Simulation summary

| compound | space group | method | result |
|---|---|---|---|
| rhombohedral CsF13Zr3 | R-3m, rhombohedral | r²SCAN+rVV10 | modulus of rigidity (G) 27 GPa; Young's modulus 68 GPa |
| YMnTe3 | C2/m | r²SCAN+rVV10 | calculated band gap 0.00 eV |